Simulation summary

With r²SCAN molecular dynamics, we obtain for a primary O recoil in InGaZnO₄ (IGZO) (Ga/Zn-ordered layered cell with b shortest and c longest, coordinated by 2 Ga and 2 Zn, 182-atom cell, 0 K, kick direction [0.73 1 0.09], 38° off the closest bond direction, missing the O atom 3.2 Å downrange by 0.5 Å) a farthest excursion of the struck atom (after a recoil of 11.9 eV) of 2.19 Å, a farthest excursion of the struck atom (after a recoil of 14.3 eV) of 2.46 Å and a farthest excursion of the struck atom (after a recoil of 17.2 eV) of 4.26 Å.
Calculations on a recoiling O atom in Si2N2O (sinoite structure, axes c < b < a, bonded to 2 Si, 200-atom cell at 0 K, kicked about 3° off [100], 18° from pointing at a bonded neighbour, on a line that passes 0.5 Å from the Si atom 1.6 Å ahead) with r²SCAN molecular dynamics yield a farthest excursion of the struck atom (after a recoil of 32.6 eV) of 3.25 Å and a farthest excursion of the struck atom (after a recoil of 35.7 eV) of 3.99 Å.